| compound | case | method | remark | Mo 3d5/2 binding energy (referenced to the Fermi level, calibrated to one measured line) [eV] | molybdenum 3d5/2 core-electron binding energy shift (ΔCEBE) from the same level in the substrate [eV] |
|---|---|---|---|---|---|
| bare Mo(110) | surface Mo atom (bonded to H and 10 Mo, and to Si of the adsorbate; level with the adsorbate-free surface's top heavy atom; one of 2 alike) beside reacted SiH3Cl (split into SiH2 (on Mo), H (on Mo) and Cl (on Mo)), coverage 0.89 per nm² | PBEsol ΔSCF on r²SCAN+rVV10 geometries | its lab check passed, but had no case like this; other products may be lower | 227.61 | -0.29 |